C5 Si2 Ti1 W2 (space group P3m1), neutral Si-site vacancy (V_Si) (site 2 of 2), 40-site supercell / DFT-PBEsol / average DOS within approximately ±0.4 eV of the Fermi level: 0.360 states/eV per atom
Dy1 O2 Rb1 (space group R-3m), La substitutional on Dy (La_Dy), 1 out of 7 / DFT-PBEsol / average DOS within approximately ±0.4 eV of the Fermi level: 0.958 states/eV per atom / electron spin polarization in an energy window around EF: -100 % / total magnetic moment per cell: 30 μB / largest single-site spin moment (m_max): 4.827 μB